Calculations on triclinic iridium disulfide (space group P-1) with r²SCAN+rVV10 yield a mean Bader charge (Ir) of 0.62 e and a mean Bader charge (S) of -0.31 e.

Calculations on tetragonal Rb2HfIBr5 (space group I4mm) with r²SCAN+rVV10 shifted to the HSE06 gap yield an onset of direct absorption at 1 per μm of 3.71 eV, a calculated onset above band gap of 0.02 eV, an onset of direct absorption at 10 per μm of 4.07 eV, a direct absorption at 589 nm of 0.00 per μm and an efficiency of an ideal solar cell 0.5 μm thick by direct absorption of 0.5 %.

Calculations on GaSn3 (space group Cmcm) with r2SCAN yield a density of 6.67 g/cm³.

Calculations on tetragonal KY2Ti2O5S2 (space group P4/mmm) with HSE06 yield a sizes of the largest moments within atomic spheres (Ti) of 0.35 μB.